Computed values

The (110) face of NiPtSi₂ [#99] (film 6.9 angstroms in thickness) was studied in PBE, where its electron work function equals 4.9 eV.